Calculated properties

K6Si2H5S4F in No. 1 | r2SCAN | STH level depth 3.47 eV | self-trapping energy EST of a hole 1.18 eV
Li2Mg22N7F25 in No. 38 | r2SCAN+rVV10 | STH level depth 2.84 eV | self-trapping energy EST of a hole 1.33 eV
Na3Zn4InF12 in Pm | r2SCAN+rVV10 | STH level depth 2.65 eV | self-trapping energy EST of a hole 1.17 eV
Mg2SiO4 in No. 36 | r2SCAN | STH level depth 2.49 eV | self-trapping energy EST of a hole 0.96 eV